Computed values

The reaction O-[C3H9Si]* + Si(NCO)4 → O-Si(NCO)3* + [C3H9Si]NCO at a full inhibitor layer of (dimethylamino)trimethylsilane (bound by SiMe3(NMe2) + H* → SiC3H9* + C2H7N; 0.7 per nm²) on SiOCH model surface of methylated a-SiO2 (2.8 Si-CH3/nm², 1.4 OH/nm²) (1.45 nm² slab cell, gas phase at 10 Pa) was studied in transition-state theory on r²SCAN+rVV10 (remark: not checked against measurements; one patch of a glass that a learned potential made; the slab may have a lower form; with estimated vibrations), where its log10(net TOF / s⁻¹) at 150 °C, without competing reactions equals -21.9, its log10(net TOF / s⁻¹) at 250 °C, without competing reactions equals -18.3 and its log10(net TOF / s⁻¹) at 350 °C, without competing reactions equals -15.8. Within transition-state theory on r²SCAN+rVV10, the reaction Ru(tmm)(CO)3 → Ru(CO)3* + tmm* (Ru(tmm)(CO)3 = tricarbonyl(trimethylenemethane)ruthenium) at a full inhibitor layer of butyltrihydroxysilane (bound by Si(nBu)(OH)3 → SiC4H11O3* + ½ H2; 5.4 per nm²), less one molecule per cell, on Cu(111) (clean surface) (1.48 nm² slab cell, gas phase at 10 Pa) (remark: not checked against measurements; a lower path may exist; a surface atom is drawn up, over an unknown barrier; from a constrained structure, not a true saddle; its electronic state is in doubt; the final products' energy is unknown; the inhibitors move aside, over an unknown barrier; the reference layer relaxed to a lower form; with estimated vibrations) is found to have a log10(net TOF / s⁻¹) at 150 °C, without competing reactions of -44.8, a log10(net TOF / s⁻¹) at 250 °C, without competing reactions of -36.4 and a log10(net TOF / s⁻¹) at 350 °C, without competing reactions of -30.6. Within transition-state theory on rev-vdW-DF2//r²SCAN+rVV10, the reaction N-H* + RuO4 → N-RuO3(OH)* on Cl- and NH-capped β-Si3N4(0001) (6.0 and 6.0 sites/nm², respectively) (1.50 nm² slab cell, gas phase at 10 Pa) (remark: this method missed its lab check on sticking probabilities; the product can fall back, so it assumes a further step that takes 1 s; with estimated vibrations) is found to have a log10(net TOF / s⁻¹) at 150 °C, without competing reactions of -45.1, a log10(net TOF / s⁻¹) at 250 °C, without competing reactions of -38.8, a log10(net TOF / s⁻¹) at 350 °C, without competing reactions of -34.4 and a log10(net TOF / s⁻¹) at 450 °C, without competing reactions of -31.3. Within transition-state theory on optB88-vdW//r²SCAN+rVV10, the reaction Hf(NMe2)4 → Hf(NMe2)3* + NMe2* (Hf(NMe2)4 = tetrakis(dimethylamido)hafnium) on a-HfO2 (F coverage: 6.7 nm⁻²) (1.19 nm² slab cell, gas phase at 10 Pa) (remark: r2SCAN+rVV10 missed its lab check on sticking probabilities; a lower path may exist; one patch of a glass that a learned potential made; the product can fall back, so it assumes a further step that takes 1 s; the saddle may be that of another motion; the slab has a lower form) is found to have a log10(net TOF / s⁻¹) at 150 °C, without competing reactions of 1.1, a log10(net TOF / s⁻¹) at 250 °C, without competing reactions of 2.9, a log10(net TOF / s⁻¹) at 350 °C, without competing reactions of 2.8 and a log10(net TOF / s⁻¹) at 450 °C, without competing reactions of 1.4. The reaction Mo(CO)6 → Mo(CO)5* + CO* at a full inhibitor layer of pyridine (bound by pyridine → C5H4N* + ½ H2; 4.5 per nm²) on pristine (100) surface of TiN (1.78 nm² slab cell, gas phase at 10 Pa) was studied in transition-state theory on r²SCAN+rVV10 (remark: not checked against measurements; from a constrained structure, not a true saddle; its electronic state is in doubt; the final products' energy is unknown; the inhibitors move aside, over an unknown barrier; with estimated vibrations), where its log10(net TOF / s⁻¹) at 150 °C, without competing reactions equals -47.8, its log10(net TOF / s⁻¹) at 250 °C, without competing reactions equals -39.0 and its log10(net TOF / s⁻¹) at 350 °C, without competing reactions equals -33.1. The reaction C6H15O3Si* → C6H14O3Si + H* at a full inhibitor layer of trimethoxy(propyl)silane (bound by Si(nPr)(OMe)3 → SiC6H15O3* + ½ H2; 1.9 per nm²) on Ru(0001) (clean surface) (1.57 nm² supercell) was studied in transition-state theory on r²SCAN+rVV10 (remark: this method missed its lab check on layers' densities and losses; faster ways of decomposing weren't searched; the loss may only thin the layer), where its log10(net TOF / s⁻¹) at 150 °C, without competing reactions equals -3.8, its log10(net TOF / s⁻¹) at 250 °C, without competing reactions equals 1.1, its log10(net TOF / s⁻¹) at 350 °C, without competing reactions equals 4.4 and its log10(net TOF / s⁻¹) at 450 °C, without competing reactions equals 6.7. Within transition-state theory on optB88-vdW//r²SCAN+rVV10, the reaction WCl5 → WCl4* + Cl* at a full inhibitor layer of butanethiol (bound by BuSH → C4H9S* + ½ H2; 6.1 per nm²) on W(110) (clean surface) (1.48 nm² slab cell, gas phase at 10 Pa) (remark: not checked against measurements; from a constrained structure, not a true saddle; the adsorbed precursor is ionized, so this holds only at about one per cell; the inhibitors move aside, over an unknown barrier; the product can fall back, so it assumes a further step that takes 1 s; the top may be a constrained point on the way into the layer; with estimated vibrations) is found to have a log10(net TOF / s⁻¹) at 250 °C, without competing reactions of -25.1, a log10(net TOF / s⁻¹) at 400 °C, without competing reactions of -22.4 and a log10(net TOF / s⁻¹) at 550 °C, without competing reactions of -20.8. Within transition-state theory on r²SCAN+rVV10, the reaction Ru(tmm)(CO)3 → Ru(tmm)(CO)2* + CO* (Ru(tmm)(CO)3 = tricarbonyl(trimethylenemethane)ruthenium) at a full inhibitor layer of butanal (bound by butanal → C4H7O* + ½ H2; 5.9 per nm²), less one molecule per cell, on Mo(110) (clean surface) (1.54 nm² slab cell, gas phase at 10 Pa) (remark: not checked against measurements; a spectator ligand has slipped on or left its metal; from a constrained structure, not a true saddle; the inhibitors move aside, over an unknown barrier; the top may be a constrained point on the way into the layer; the top may be too high; with estimated vibrations) is found to have a log10(net TOF / s⁻¹) at 150 °C, without competing reactions of -21.8 and a log10(net TOF / s⁻¹) at 250 °C, without competing reactions of -18.1. Within transition-state theory on optB88-vdW//r²SCAN+rVV10, the reaction O-H* + MoO2Cl2 → O-MoO2Cl* + HCl at a full inhibitor layer of trimethoxy(propyl)silane (bound by Si(nPr)(OMe)3 + H* → SiC5H13O2* + CH4O; 2.0 per nm²), less one molecule per cell, on amorphous WO3 with an OH density of 4.1 nm⁻², as a model of native W oxide (1.46 nm² slab cell, gas phase at 10 Pa) (remark: not checked against measurements; from a constrained structure, not a true saddle; one patch of a glass that a learned potential made; the separated products may be too high; with estimated vibrations) is found to have a log10(net TOF / s⁻¹) at 250 °C, without competing reactions of 3.7, a log10(net TOF / s⁻¹) at 400 °C, without competing reactions of 2.8 and a log10(net TOF / s⁻¹) at 550 °C, without competing reactions of 2.2. The reaction O-H* + MoF6 → O-MoF5* + HF at a full inhibitor layer of acetic acid (bound by AcOH + OH* → C2H3O2* + H2O; 5.4 per nm²) on non-crystalline Al2O3 with 7.2 surface OH groups per square nanometer (1.11 nm² slab cell, gas phase at 10 Pa) was studied in transition-state theory on r²SCAN+rVV10 (remark: not checked against measurements; from a constrained structure, not a true saddle; one patch of a glass that a learned potential made; the constraint may raise the top; the inhibitors move aside, over an unknown barrier; the reference layer relaxed to a lower form; the slab has a lower form; the true top may be higher; with estimated vibrations), where its log10(net TOF / s⁻¹) at 250 °C, without competing reactions equals -22.5, its log10(net TOF / s⁻¹) at 400 °C, without competing reactions equals -17.7 and its log10(net TOF / s⁻¹) at 550 °C, without competing reactions equals -14.6.